Calculated properties

an O vacancy with added 2 F near the interface of SiO2 on relaxed Si0.25Ge0.75(001), 0.0 Å into the amorphous SiO2 from interface 1; r2SCAN (remark: one site in one model; not checked against measurements); binding energy (positive if bound) relative to 2 separate atoms of interstitial F 8.6 Å into the Si0.25Ge0.75 (Fermi level at the VBM of Si0.25Ge0.75) 4.62 eV; binding energy (positive if bound) relative to 2 separate atoms of interstitial F 8.6 Å into the Si0.25Ge0.75 (Fermi level at mid-gap of Si0.25Ge0.75) 4.14 eV; binding energy (positive if bound) relative to 2 separate atoms of interstitial F 8.6 Å into the Si0.25Ge0.75 (Fermi level at the CBM of Si0.25Ge0.75) 3.66 eV